Simulation summary

- β-Si3N4(0001) surface with 6.0 NH2 groups and 6.0 NH groups per nm², etch step (*N)TiF3 + HCl(g) → *NH + TiClF3(g) (HCl breaking the last Ti-N back bond; once the site has reacted with 2 HF; Ti in place of the reacting Si atom; the site also has a dative bond to *NH; the site also has a dative bond to *NH2), 1.50 nm² cell: HSE06-D3(BJ)//r²SCAN+rVV10 (remark: the reference surface relaxed to a lower form) bottom of the slab's unoccupied states relative to vacuum at the end of the step, with any evolved gas removed -0.73 eV
- Si0.5Ge0.5(100)-(2×1):H (one H per dimer atom), etch step (*Ge)2(*SiH)Ge• + COF2(g) → (*Ge)2(*SiH)GeF + COF(g) (the dangling bond taking F from COF2), 1.22 nm² cell: r²SCAN+rVV10 (remark: its k-points omit Γ, so the gap may be too wide; one random arrangement of the alloy) bottom of the slab's unoccupied states relative to vacuum at the end of the step, with any evolved gas removed -3.73 eV
- hydroxylated α-cristobalite SiO2(101) (single silanols, 4.9 OH/nm²), reaction O-SiH3* + MeNH2 → O-SiH2(NHMe)* + H2 (co-reactant's ligand exchange; following O-H* + SiH3(NiPr2) → O-SiH3* + HNiPr2; the grafted Si is bonded to one O of the surface), 1.63 nm² cell: HSE06-D3(BJ)//r²SCAN+rVV10 lowest unoccupied orbital energy of the slab on the vacuum scale after the step, once any gaseous product has left -1.12 eV
- OH-Si(111) (every atop Si site bearing one OH), etch step (*Si)3Si(OH) + HF(g) + HF(g) → (*Si)3SiF + HF(g) + H2O(g) (HF replacing OH, with a second HF as the proton's relay), 1.15 nm² cell: HSE06-D3(BJ)//r²SCAN+rVV10 (remark: its k-points omit Γ, so the gap may be too wide) bottom of the slab's unoccupied states relative to vacuum at the end of the step, with any evolved gas removed -3.38 eV
- (111)-oriented germanium in which every top surface atom carries one H atom, etch step (*Ge)GeH(OH)2 → *GeH + Ge(OH)2(g) (Ge(OH)2 leaving), 1.25 nm² cell: r²SCAN+rVV10 (remark: its k-points omit Γ, so the gap may be too wide) bottom of the slab's unoccupied states relative to vacuum at the end of the step, with any evolved gas removed -3.20 eV